First-principles data

compound, space group, case, method, remark, result
monoclinic Ca2Nb2O7, C2/m, -, vdW-DF3-opt1, doubtful, hole effective mass (harmonic mean over directions) 1.833 m₀
orthorhombic Ca3Zn, Pnma, "(100)-oriented surface, 11.8-Å-thick slab", N12, -, density of states N(E) averaged over approximately EF ± 0.2 eV 1.142 states/eV per atom
orthorhombic Ga3BP4, Amm2, -, r²SCAN, -, a-axis length 3.691 Å; b 7.403 Å; c 10.53 Å
tetragonal LaNi2SnP, P4/nmm, "(100)-oriented surface, 6.4-Å-thick slab", HSEsol, -, calculated band gap 0.00 eV
orthorhombic Sr2Pd, Pnma, "(001)-oriented surface, 14.5-Å-thick slab", r²SCAN, -, density of states N(E) averaged over approximately EF ± 0.4 eV 0.564 states/eV per atom
MnFeNi6, P4/mmm, "neutral Ni vacancy (next to 4 Mn and 8 Ni), 32-atom cell", PBEsol, -, density of states N(E) averaged over approximately EF ± 0.4 eV 0.900 states/eV per atom; spin polarization near the Fermi level -15.01 %; net spin magnetisation per cell 38.65 Bohr magnetons; highest spin moment of any atom 3.322 Bohr magnetons
tetragonal TlInF3, I4/mmm, "(100)-oriented surface, 8.6-Å-thick slab", HSE06, -, calculated band gap 3.54 eV
orthorhombic InBr2, Pnna, -, revPBE0, -, calculated width of the largest electronic gap close to EF 3.896 eV; calculated E_LUMO − E_HOMO 3.896 eV